First-principles data

GGA-PBEsol predicts that ordered Zn2S0.5Se0.5Po [#121] (+3% uniaxial strain along [110]) has a strain energy of 4.303 meV per atom and a uniaxial normal stress (compression negative) of 1.857 GPa.

GGA-PBEsol gives YPt2B2 [#70] an atomic volume of 14.9 A^3/atom.

GGA-PBEsol gives BaCo6As2 [P4/mmm] (+2.4% biaxial strain in the (001) plane, other dimensions held) a calculated energy band gap of 0.00 eV.

r²SCAN gives Ruddlesden-Popper Ba2ZrO4 (remark: doubtful) an average electron effective mass of 0.56 m_0.

GGA-PBEsol gives TaVNi6 [#25] (+3.6% biaxial strain in the (010) plane, other dimensions held) a calculated energy band gap of 0.00 eV.

DFT-LDA gives SrGeS3 [Pm-3m] (remark: without LO-TO splitting) a highest phonon wavenumber at q = 0 (without LO–TO splitting) of 308 cm⁻¹.

RPA@r2SCAN predicts that WMo2SiN2 [#99] has a formation energy per atom of -0.05 eV per atom.

GGA-PBEsol gives Cs2TeO3 [P321] a formation energy per atom of -1.55 eV per atom.

HSE predicts that Zr6FeGa5 [#71] (remark: doubtful: it includes the strain energy of another functional's geometry) has a formation energy per atom of -0.47 eV per atom.

r2SCAN+D3(BJ) predicts that kawazulite (Bi2Te2Se) (-1.5% uniaxial strain along [1-100]) has a strain energy of 1.354 meV per atom and a uniaxial normal stress (compression negative) of -0.861 GPa.

r²SCAN predicts that RuNb3C2N2 [#156] has an average DOS within approximately ±0.2 eV of the Fermi level of 0.427 states/eV per atom.

GGA-PBEsol gives MnCo4Al5 [P4/mmm] a total magnetic moment per atom of 0.18 μB/atom.

PET-OMat-S (machine-learned potential) predicts that Au2CdSnS4 [Pmn21] has a softest optical mode frequency at q = 0 (negative if unstable) of 18.61 cm⁻¹.

HSE12 predicts that UWN4 [#123] (+1.5% biaxial strain in the (001) plane) has an average DOS within approximately ±0.2 eV of the Fermi level of 0.091 states/eV per atom, a strain energy of 11.51 meV per atom and a mean biaxial stress (tension positive) of 11.34 GPa.

r²SCAN predicts that Fe7Ge [Fm-3m] (on the lattice of Ni7Ge) has a calculated energy band gap of 0.00 eV.

HSE gives langasite Ba3Fe3Si2TaO14 (spins up-up-down) a total magnetic moment per atom of 0.22 μB/atom.